First-principles data

EAM (force field) predicts that Pt2Ni3Cu5 [C2/m, monoclinic] ([100] axis strained uniaxially by +1.5%) has an E_strain of 1.454 meV atom⁻¹ and a uniaxial stress σ (positive in tension) of 2.673 GPa.